Computed values

Q: What does DFT-PBEsol give for cubic CLiMn$_{3}$ (Pm-3m, cubic)?
A: The density of electronic states g(E) within roughly 0.2 eV on either side of the Fermi level is 0.742 states/eV per atom, the DOS spin polarization near E$_{F}$ is 3.10 %, the G$_{VRH}$ is 68.59 GPa, the aggregate Young's modulus Y (VRH) is 180.2 GPa, the elastic modulus C$_{11}$ is 316.0 GPa and the elastic modulus C$_{12}$ is 84.26 GPa.

Q: What does DFT-PBEsol give for Fe4CoIn2 (R-3m) (+1.5% uniaxial strain along [0001])?
A: The density of electronic states g(E) within roughly 0.2 eV on either side of the Fermi level is 0.664 states/eV per atom, the DOS spin polarization near E$_{F}$ is -17.97 %, the maximum spin magnetic moment on a single atom is 2.429 μ_B, the strain energy is 1.863 meV per atom and the axial stress under uniaxial loading (tensile positive) is 2.903 GPa.

Q: What does SOGGA give for Ni7Si (Fm-3m) (+1.2% uniaxial strain along [111])?
A: The density of electronic states g(E) within roughly 0.2 eV on either side of the Fermi level is 1.299 states/eV per atom, the DOS spin polarization near E$_{F}$ is -60.42 %, the maximum spin magnetic moment on a single atom is 0.523 μ_B, the strain energy is 1.567 meV per atom and the axial stress under uniaxial loading (tensile positive) is 4.218 GPa.

Q: What does rSCAN give for orthorhombic CePt (Cmcm, orthorhombic)?
A: The density of electronic states g(E) within roughly 0.2 eV on either side of the Fermi level is 2.975 states/eV per atom, the mean Fermi speed is 1.291 10⁵ m/s, the DOS spin polarization near E$_{F}$ is 65.45 % and the maximum spin magnetic moment on a single atom is 0.488 μ_B.

Q: What does HSE06+D3(BJ) give for PtMo2Se4Te2 (P-6m2)?
A: The density of electronic states g(E) within roughly 0.2 eV on either side of the Fermi level is 0.204 states/eV per atom.

Q: What does DFT-r2SCAN give for tetragonal CdPt$_{2}$Sc (P4/mmm, tetragonal)?
A: The density of electronic states g(E) within roughly 0.2 eV on either side of the Fermi level is 0.522 states/eV per atom, the mean Fermi speed is 4.706 10⁵ m/s, the Poisson's ratio (Voigt–Reuss–Hill average) is 0.369, the polycrystalline P-wave velocity is 4.041 km s⁻¹, the speed of sound (shear waves, polycrystal) is 1.839 km s⁻¹ and the Debye temperature from elastic constants is 239.2 K.

Task: estimate the DFT-r2SCAN result for monoclinic SeTe$_{5}$Y$_{4}$ (C2/m, monoclinic).
Answer: density of electronic states g(E) within roughly 0.2 eV on either side of the Fermi level 0.067 states/eV per atom

Task: estimate the DFT (LDA) result for trigonal Ni$_{3}$SnZn$_{2}$ (P-3m1, trigonal) (+1.2% shear strain between [11-20] and [0001]).
Answer: density of electronic states g(E) within roughly 0.2 eV on either side of the Fermi level 0.505 states/eV per atom

Q: What does vdW-DF3-opt2 give for orthorhombic LaPd (Cmcm, orthorhombic)?
A: The density of electronic states g(E) within roughly 0.2 eV on either side of the Fermi level is 0.756 states/eV per atom and the mean Fermi speed is 4.806 10⁵ m/s.

Task: estimate the MS0 result for SnGe4C (Cm) (-1.5% uniaxial strain along [001], other dimensions held).
Answer: density of electronic states g(E) within roughly 0.2 eV on either side of the Fermi level 0.089 states/eV per atom

Q: What does DFT-r2SCAN give for orthorhombic Au$_{2}$Pt$_{3}$Ti (Cmmm, orthorhombic)?
A: The density of electronic states g(E) within roughly 0.2 eV on either side of the Fermi level is 0.456 states/eV per atom.

Task: estimate the DFT-PBEsol result for trigonal K$_{2}$N$_{2}$Ti (P-3m1, trigonal) (-1.2% biaxial strain in the (0001) plane).
Answer: density of electronic states g(E) within roughly 0.2 eV on either side of the Fermi level 0.427 states/eV per atom, strain energy 3.067 meV per atom and mean biaxial stress (tension positive) -2.289 GPa

Task: estimate the DFT-r2SCAN result for TiCoNiCu (Pmmm).
Answer: density of electronic states g(E) within roughly 0.2 eV on either side of the Fermi level 0.224 states/eV per atom, mean Fermi speed 3.145 10⁵ m/s, G$_{VRH}$ 98.63 GPa, aggregate Young's modulus Y (VRH) 254.5 GPa, Poisson's ratio (Voigt–Reuss–Hill average) 0.290 and polycrystalline P-wave velocity 6.382 km s⁻¹

Task: estimate the DFT-PBEsol result for orthorhombic CuOSc$_{3}$ (Cmcm, orthorhombic) (at 1.5 GPa).
Answer: density of electronic states g(E) within roughly 0.2 eV on either side of the Fermi level 0.858 states/eV per atom

Q: What does DFT-PBEsol give for hexagonal AlC$_{2}$InMo$_{4}$ (P-6m2, hexagonal)?
A: The density of electronic states g(E) within roughly 0.2 eV on either side of the Fermi level is 0.559 states/eV per atom.

Task: estimate the WC result for tetragonal CoIrNi$_{6}$ (P4/mmm, tetragonal).
Answer: density of electronic states g(E) within roughly 0.2 eV on either side of the Fermi level 1.588 states/eV per atom, DOS spin polarization near E$_{F}$ -57.77 % and maximum spin magnetic moment on a single atom 1.842 μ_B

Q: What does DFT-r2SCAN give for orthorhombic Al$_{2}$C$_{2}$Cr$_{3}$ (Cmmm, orthorhombic) (on the lattice of Cr3Al2B2)?
A: The density of electronic states g(E) within roughly 0.2 eV on either side of the Fermi level is 0.476 states/eV per atom, the DOS spin polarization near E$_{F}$ is -16.75 % and the maximum spin magnetic moment on a single atom is 2.360 μ_B.

Q: What does DFT-PBEsol give for tetragonal Ag$_{2}$MnO$_{2}$Se$_{2}$Sr$_{2}$ (I4/mmm, tetragonal)?
A: The density of electronic states g(E) within roughly 0.2 eV on either side of the Fermi level is 0.232 states/eV per atom, the DOS spin polarization near E$_{F}$ is -60.26 % and the maximum spin magnetic moment on a single atom is 3.649 μ_B.

Task: estimate the DFT-HSE06 result for cubic Co$_{4}$PtW (F-43m, cubic).
Answer: density of electronic states g(E) within roughly 0.2 eV on either side of the Fermi level 0.534 states/eV per atom, DOS spin polarization near E$_{F}$ -59.68 % and maximum spin magnetic moment on a single atom 2.029 μ_B

Task: estimate the DFT (LDA) result for Ca6Mg2CN (P4/mmm) (at 0.5 GPa).
Answer: density of electronic states g(E) within roughly 0.2 eV on either side of the Fermi level 0.898 states/eV per atom

Q: What does DFT-r2SCAN give for hexagonal CoCu$_{7}$ (P-6m2, hexagonal) (on the lattice of Cu7Ag)?
A: The density of electronic states g(E) within roughly 0.2 eV on either side of the Fermi level is 0.447 states/eV per atom, the DOS spin polarization near E$_{F}$ is -20.11 % and the maximum spin magnetic moment on a single atom is 1.915 μ_B.

Task: estimate the DFT-r2SCAN result for cubic TaV$_{2}$ (Fd-3m, cubic) (on the lattice of TaMo2).
Answer: density of electronic states g(E) within roughly 0.2 eV on either side of the Fermi level 1.976 states/eV per atom

Q: What does DFT-HSE06 give for ZrPt6Ag (P4/mmm)?
A: The density of electronic states g(E) within roughly 0.2 eV on either side of the Fermi level is 0.620 states/eV per atom.

Task: estimate the HSE12s result for orthorhombic OSi$_{3}$Ti$_{4}$ (Cmmm, orthorhombic).
Answer: density of electronic states g(E) within roughly 0.2 eV on either side of the Fermi level 0.316 states/eV per atom